Simulation summary

Compound, Symmetry, System, Functional, Result, lab value
RuCu3Ga5, #119, -, PET-OMat-S (machine-learned potential), bulk modulus B 93 GPa, -
Rh, #166, -, r²SCAN, unit-cell parameter a 2.694 Å; lattice parameter c 19.77 Å; calculated density 12.38 g/cc; mean nearest-neighbour (NN) spacing 2.681 Å; distance from rhodium to the closest atom in its first coordination shell 2.681 Å; maximum distance from Rh to its first-shell neighbors 2.711 Å, "Rh (Fm-3m): density 12.42 g/cm³ (293 K, X-ray)"
Ta2NbW8, #12, at a pressure of 3 GPa, MACE-MPA-0 (machine-learned potential), cell volume per atom 16.4 Å³/atom, -
Mg2Ti4CN, #164, -1% axial strain in the [0001] direction, HSE06, DOS within ~0.2 eV of E_F 0.404 states/eV per atom, -